Calculated properties

triclinic manganese antimony telluride (MnSb2Te4) [P-1], Cr at the Mn position (site 2 of 2), 1 out of 4 by DFT (r2SCAN) (remark: not the ground state) => total spin moment per cell 19 μB, maximum site-projected spin moment 4.258 μB
rhombohedral PdCu2Sn4 intermetallic [R-3m], (10-11) facet, 3.7 Å slab by MACE-MPA-0 (machine-learned potential) => E_surf 0.51 J/m²
PtAl3 [Pnma], (100) surface, 10.2 Å film by hybrid DFT (HSE06) => WF 4.35 eV
tetragonal Nb2Ru3In intermetallic [P4/mmm], neutral In-site vacancy, 24-atom simulation cell by BEEF-vdW => density of states within about 0.4 eV of the Fermi energy 0.751 states/eV per atom
monoclinic Ga4N2PAs [Cm] by DFT (r2SCAN) => calculated E_gap 0.00 eV
orthorhombic Au2Zn3 intermetallic [Fdd2], (100) facet, 9.2 Å slab by DFT (r2SCAN) => WF 4.69 eV
barium copper oxide Ba3Cu2O5, (010) film, thickness: approx. 8 Å, indexing: ordered cell, substitution: Pb for outermost Ba by DFT (PBEsol) => magnetic moment 0.05 Bohr magnetons per atom
orthorhombic Y2Pt5Cu5 intermetallic [Pmmm], neutral Pt-on-Y antisite defect (6-fold site), 24-atom simulation cell by DFT (r2SCAN) => average outward relaxation of the first-neighbor shell around the defect -0.093 Å, maximum displacement of a host atom from its unrelaxed position 0.280 Å
rhombohedral Ba6PdAu2Ag intermetallic [R3], neutral Pd-on-Au antisite defect (7-fold site), 30-atom host supercell, chemical potentials taken from the elemental phases by hybrid DFT (HSE06) (remark: doubtful: it includes the strain energy of another functional's geometry) => E_f 0.05 eV
Ag2PdSn [P-6m2] by DFT-LDA (remark: doubtful: it includes the strain energy of another functional's geometry) => ΔHf 0.13 eV/atom
WMoAl2 [P4mm] by DFT (PBEsol) => calculated E_gap 0.00 eV
orthorhombic La4PSb2As [Cmmm] by hybrid DFT (HSE06) (remark: doubtful: it includes the strain energy of another functional's geometry) => ΔHf -1.60 eV/atom
tetragonal V3Pd2 intermetallic [I4/mmm], Ta at the vanadium position (13-fold site), 1 out of 15 by r2SCAN-L (remark: doubtful: it includes the strain energy of another functional's geometry) => energy of substitution -0.01 eV
tetragonal Ta5Mo4Ni intermetallic [P4/mmm] by vdW-DF2 (remark: doubtful: it includes the strain energy of another functional's geometry) => ΔHf -0.12 eV/atom
monoclinic SnPt3SeS7 [Cm], Au at the Pt position (site 3 of 3), 16.7% Au doping by DFT (PBEsol) (remark: doubtful) => total spin moment per cell 0.479 μB, maximum site-projected spin moment 0.100 μB
rhombohedral sodium azide (NaN3) [R-3m], (10-10) facet, 5.3 Å slab by hybrid DFT (HSE06) => average nearest-neighbor distance 1.444 Å, film thickness measured between the outermost atomic centers 4.288 Å, shortest interatomic distance 1.142 Å
orthorhombic Ba2Pd3Ga4Sn intermetallic [C222], K at the Ba position, 1 out of 6 by DFT (r2SCAN) => energy of substitution 1.50 eV
trigonal V2Mo3Cr4 intermetallic [P-3m1], (10-10) facet, 3.6 Å slab by hybrid DFT (HSE06) => WF 3.94 eV
NaCuZr2F11 [P-1], neutral Ar interstitial, 30-atom cell, from the pure elements by hybrid DFT (HSE06) (remark: doubtful: it includes the strain energy of another functional's geometry) => E_f 1.89 eV
2H-molybdenum(IV) sulfide [P63/mmc], Ce at the Mo position, 1 out of 8 by r2SCAN+D3(BJ) (remark: doubtful: the moment doesn't fit the electron count, so bands are partly filled on this k-mesh) => total spin moment per cell 0.812 μB, maximum site-projected spin moment 0.116 μB
AuAsTe4 [C2/m] by PET-OMat-S (machine-learned potential) => softest optical mode frequency at q = 0 (negative if unstable) 32.96 cm^-1
monoclinic Mg3Zn8Ga intermetallic [Cm] by DFT-LDA => density of states within about 0.4 eV of the Fermi energy 0.277 states/eV per atom
tetragonal CaY2Cu intermetallic [P4/mmm], (110) facet, 4.9 Å slab by hybrid DFT (HSE06) (remark: doubtful: it includes the strain energy of another functional's geometry) => E_surf 0.76 J/m²
tetragonal Ag8Sn intermetallic [I4/mmm] by HISS (remark: doubtful) => density of states within about 0.2 eV of the Fermi energy 0.187 states/eV per atom
AuCoS2 [P2/c], (010) surface, 16.6 Å film by DFT-LDA => calculated E_gap 0.00 eV
hexagonal SrPd2Ga intermetallic [P63/mmc] by DFT (PBEsol) => density of states within about 0.2 eV of the Fermi energy 0.465 states/eV per atom, Voigt–Reuss–Hill shear modulus 27.66 GPa, VRH Young's modulus 72.07 GPa, single-crystal elastic constant C11 132.6 GPa, single-crystal elastic constant C12 66.00 GPa, single-crystal elastic constant C13 30.24 GPa
chalcopyrite magnesium silicon diphosphide, Ti at the Mg position, 1 out of 8 by r2SCAN+rVV10 => total spin moment per cell 2 μB, maximum site-projected spin moment 1.345 μB
hexagonal MnCuGa intermetallic [P-62m], Ge at the Ga position, 1 out of 9 by DFT (PBEsol) (remark: doubtful) => total spin moment per cell 26.5 μB
Nb4InGaB2 [P-6m2], Cd substituting for In, 1 in 4 by optB88-vdW => density of states within about 0.4 eV of the Fermi energy 0.383 states/eV per atom
MgPb2S3 [P-3m1], Se substituting for S (next to 3 Mg and 3 Pb), 1 in 12 by hybrid DFT (HSE06) => calculated largest gap near EF 0.951 eV, calculated highest occupied to lowest unoccupied eigenvalue gap 0.951 eV
tetragonal vanadium molybdenum oxide V2MoO6(100) slab [P42/mnm], 7.0 Å slab by r2SCAN+rVV10 => magnetic moment 0.37 Bohr magnetons per atom
monoclinic Pb2Mg2S3Se [Pm], neutral interstitial Cu, 32-atom host supercell, chemical potentials taken from the elemental phases by PET-OMat-S (machine-learned potential) => E_f 1.15 eV